Simulation summary

Formula	Symmetry	Case	Functional	Result
orthorhombic ZrU2S5	Pnma	at 300 K	r2SCAN	a-axis phonon thermal conductivity κ_ph 1.7 W/m·K; lattice thermal conductivity along the b axis 3.0 W/m·K; κ_L along c 2.2 W/m·K
triclinic CuLi6B4O10	P-1	at 300 K	r2SCAN	median speed of the phonons responsible for heat conduction along the hardest heat-flow direction 1.7 km/s; τ_median of heat carriers along the axis of smallest κ 2.9 ps
triclinic CaS2O7	P-1	conduction electrons	HSE06 + spin-orbit coupling	maximum PF/τ at 300 K 3.3 ×10¹⁰ W/(m K² s); maximum PF/τ at 600 K 9.1 ×10¹⁰ W/(m K² s); maximum PF/τ at 900 K 16 ×10¹⁰ W/(m K² s)
tetragonal InBa2O3F	P4/nmm	-	r2SCAN	position of the strongest Raman peak 533 1/cm; percent of the area under the Raman spectrum due to the strongest band 25; absolute Raman scattering efficiency of the strongest line 40 ×10⁻⁹ per cm per sr; Raman scattering efficiency integrated over the whole spectrum 160 ×10⁻⁹ per cm per sr; directionally averaged high-frequency permittivity 3.60